Simulation summary

| Compound | Theory | Result |
|---|---|---|
| junction between InAs<sub>1−x</sub>P<sub>x</sub> (x = 0.4375) and In<sub>x</sub>Al<sub>1−x</sub>P (x = 0.6875) (substrate: InP(001)) | HSE06 + spin-orbit coupling | band offset CBM(In<sub>0.6875</sub>Al<sub>0.3125</sub>P) − CBM(InAs<sub>0.5625</sub>P<sub>0.4375</sub>) 0.679 eV; band offset VBM(InAs<sub>0.5625</sub>P<sub>0.4375</sub>) − VBM(In<sub>0.6875</sub>Al<sub>0.3125</sub>P) 0.389 eV; calculated bandgap of InAs<sub>0.5625</sub>P<sub>0.4375</sub> 0.767 eV; calculated bandgap of In<sub>0.6875</sub>Al<sub>0.3125</sub>P 1.835 eV |
| junction between Al<sub>x</sub>Ga<sub>1−x</sub>P (x = 0.125) and In<sub>x</sub>Ga<sub>1−x</sub>P (x = 0.125) (substrate: Al<sub>0.125</sub>Ga<sub>0.875</sub>P(001)) | HSE06 + spin-orbit coupling | band offset CBM(In<sub>0.125</sub>Ga<sub>0.875</sub>P) − CBM(Al<sub>0.125</sub>Ga<sub>0.875</sub>P) 0.020 eV; band offset VBM(Al<sub>0.125</sub>Ga<sub>0.875</sub>P) − VBM(In<sub>0.125</sub>Ga<sub>0.875</sub>P) -0.144 eV; calculated bandgap of Al<sub>0.125</sub>Ga<sub>0.875</sub>P 2.239 eV; calculated bandgap of In<sub>0.125</sub>Ga<sub>0.875</sub>P 2.114 eV |